Calculated properties

IrO2 (space group P42/mnm), K migration by the vacancy mechanism, on Ir's site, paired with a vacancy of Ir; DFT (r2SCAN) (remark: a structure wasn't relaxed in its final electronic state); Bader charge on K at the saddle point: 0.83 e; magnetic moment of K at the transition state: 0.01 μ_B; relaxation volume at the saddle point: 14.1 Å³; nearest potassium-oxygen distance at the transition state: 2.25 Å
theta-Al₂O₃, substitutional silicon impurity at the aluminum site next to a substitutional silicon impurity at the aluminum site, charge +1, spin 1/2, on the Al site with 4 O at a mean 1.77 Å and the Al site with 4 O at a mean 1.77 Å, about Cs symmetry, nucleus: O with 1 Si at 1.71 Å and 3 Al at 2.00 to 2.06 Å, 1.71 Å from the atom with the most spin, mean of 2 alike; DD-PBE0 on HSE06 geometries (remark: this charge is never the stable one); isotropic ¹⁷O HFCC: -64.4 MHz; uniaxial hyperfine constant b of the oxygen-17 nucleus (A∥ = a + 2b): -7.39 MHz; ¹⁷O NQCC: -3.43 MHz; N↑ − N↓ in the atom's Voronoi cell: 0.057 electrons
MFM capacitor at V = 0 (film: Pca21 Hf₀.₅Zr₀.₅O₂ (001), both electrodes: TiN (111) with N termination), 8 cation planes thick, ordered alloy, rock-salt TiN strained to fit the film, abrupt single-domain model, polarization counted from cubic fluorite, with 1 O removed for each outermost cation at its top interface, polarized away from the top interface, planes counted from the interface that the polarization points away from; r²SCAN+rVV10 (remark: not checked against measurements); Fermi-level density of states of cation layer 7: 0.00056 per eV per cation; Fermi-level density of states of cation layer 8: 0.0080 per eV per cation
amorphous ZrO2 between TiN(001) electrodes with 5.2 more O per nm², O atom (bonded to 3 Zr at 2.14 to 2.18 Å; 2.4 Å from the defect's centre; 3.9 Å into the amorphous ZrO2 from the electrode's outer plane) at an O vacancy (1.9 Å into the amorphous ZrO2 from the electrode's outer plane) in a stack; PBEsol ΔSCF on r²SCAN geometries (remark: atoms' shifts narrowly missed their lab check; one small model of the interface; a lower structure may be missing); O 1s chemical shift relative to the same atom in the absence of the defect: 0.13 eV; O 1s core-level shift in the initial-state approximation, with respect to the same atom in the absence of the defect: 0.29 eV; final-state term of ΔEB(O 1s) relative to the same atom in the defect-free model: -0.16 eV
bixbyite Y₂O₃(111) − 6.2 O/nm² + 6.2 S/nm² (exchange on the bare surface), surface unit cell of 1.94 nm²; r²SCAN+rVV10 (remark: a rebuilt layer, which a real surface needn't reach; from a provisional projection); avg. ICOHP (Y–O back bonds, intact), before modification, surface Y binding 1 added S: -3.73 eV; mean ICOHP of the intact Y–O back bonds after modification, for surface Y bonded to 1 added S: -3.84 eV
Si-I, antimony on a lattice site next to selenium on a lattice site, charge 0, spin 1/2, about C3v symmetry, nucleus: Se with 3 Si at 2.42 Å, part of the defect, 2.42 Å from the atom with the most spin; hybrid DFT (HSE06) (remark: probably depends on the cell's size); N↑ − N↓ in the atom's Voronoi cell: 0.027 electrons; atomic s spin population ρs (PAW sphere): 0.024 electrons; integrated p spin density inside the atomic PAW sphere: -0.006 electrons; d contribution to the site's PAW-sphere spin magnetisation: 0.003 electrons
RhCp(CO)2 adsorbed on Rh(211) precovered with 1.7 (Cp) per nm², 1.78 nm² surface supercell; RPBE//rev-vdW-DF2 (remark: the same calculation in rev-vdW-DF2 missed its lab check on clean surfaces; the layer rearranges into a higher form than its reference, and a lower one may exist; an adsorbate's ring lies on the surface, and has nearly left its metal; the search may have missed a lower arrangement of the layer); Ead (negative = bound): -1.28 eV
O₂ molecule at an interstitial site in amorphous InGaZnO with an In:Ga:Zn ratio of 2:1:1; hybrid DFT (HSE06) (remark: a learned potential made the glass; not checked against measurements; only 4 of 8 sites gave a value; it may sooner change its charge at most sites; a lower hop is often missed; one hop doesn't show how mobile it is; the sites that gave a value needn't be typical); std. dev. among sites neighboring voids of the lowest single-hop Ea for O₂ migration (charge 0): 0.97 eV
bare W(110), C atom (in C5H4; bonded to H and 2 C, and to 2 W of the surface; one of 2 alike) of the adsorbed product of the step C5H5* → C5H4* + H* (earlier: Cp is adsorbed alone), coverage 0.88 per nm²; PBEsol ΔSCF on r²SCAN+rVV10 geometries (remark: not checked against measurements; the product may have lower forms); core-level C 1s binding-energy shift (relative to C bonded to H and 2 C in gaseous CpH, C-C 1.35 to 1.46 Å, after adding the adsorbate-free surface's work function): -0.57 eV
bare Ta(110), surface Ta atom (bonded to 10 Ta, and to 3 O of the adsorbate; 0.3 Å above the adsorbate-free surface's top heavy atom) beside reacted RuO4 (split into ORu (on Ta) and 3 × O (on Ta)), coverage 0.81 per nm²; PBEsol ΔSCF on r²SCAN+rVV10 geometries (remark: its lab check passed, but had no case like this; other products may be lower); Ta 4f7/2 binding energy (referenced to the Fermi level, calibrated to one measured line): 23.23 eV; Ta 4f7/2 relative binding energy (substrate line set to zero): 1.66 eV
one additional H atom incorporated in an amorphous Ru₈₀P₂₀ matrix, single cell, highest saddle point on the lowest-barrier percolation path, Ru neighbors at 1.70, 1.72 and 1.82 Å; DFT (r2SCAN) (remark: a learned potential made the glass); Bader atomic charge q(H): -0.18 e; approximate volume change per added H atom: 3.3 Å³; Δr_max over all host atoms (found for Ru): 0.37 Å
Ca-doped polar orthorhombic HfO₂ (Pca2₁) with Ca on 6.25% of cation sites and charge-compensating vacancies on 3.12% of O sites, biaxially strained (0%) (111) film, single Hf₃₀Ca₂O₆₂ SQS, coherent polarization reversal, O-crossing path through Pbcm (cation planes traversed); r²SCAN+rVV10; mean anion shift relative to the cation sublattice: 0.697 Å; anion effective charge Z_eff averaged over its displacement: -2.00 e
HfZrO4 (space group Pc), F on O's site next to W on Hf's site, polar orthorhombic phase, Hf and Zr in alternate (001) planes, charge 0, spin 3/2, on the O site with 2 Hf and 1 Zr at a mean 2.11 Å, about C1 symmetry, nucleus: W with 5 O at 2.04 to 2.16 Å and 1 F at 2.20 Å, part of the defect and with the most spin; DD-PBE0 on HSE06 geometries (remark: transition-metal guests' couplings missed their lab check; much of the isotropic part may be the PAW potential's error; the PAW potential made test molecules' isotropic parts too large; the orbital term is left out, and may be large; the isotropic part lacks core polarization); ¹⁸³W isotropic hyperfine coupling constant: -152 MHz
the gas-phase ligand exchange MoF5 + SiH2Cl2 → MoHF4 + SiHCl2F; transition-state theory with Eckart tunneling on ωB97M-V//ωB97X-D3(BJ) (ωB97X-V for some structures) (remark: not checked against measurements); log10 of the reaction efficiency k/k_coll at 100 °C in the high-pressure limit: -11.2; log10 of the reaction efficiency k/k_coll at 200 °C in the high-pressure limit: -10.1; log10 of the reaction efficiency k/k_coll at 300 °C in the high-pressure limit: -9.4; log10 of the reaction efficiency k/k_coll at 400 °C in the high-pressure limit: -8.9
gaseous MoCl5(SMe), name: pentachloro(methanethiolato)molybdenum; PBE0-D3(BJ)//ωB97X-D3(BJ) (remark: not checked against measurements); EA_v: 3.61 eV
amorphous In-Ga-Zn-O (In:Ga:Zn = 2:1:3), O atom (bonded to 2 In and 2 Zn; 3.74 Å from the defect) at interstitial H (charge -1; as a hydroxyl; nearest metals Zn at 2.4 Å, Ga at 2.5 Å, Ga at 2.5 Å, Ga at 2.6 Å and Zn at 3.3 Å); DFT (r2SCAN) (remark: such values missed their lab check; a learned potential made the glass; metals trap two of the electrons, and in HSE06 such forms are almost never as stable as charge +1; includes a lasting rearrangement of the glass); C_Q(¹⁷O): -3.47 MHz; asymmetry parameter of the nuclear quadrupole interaction: 0.50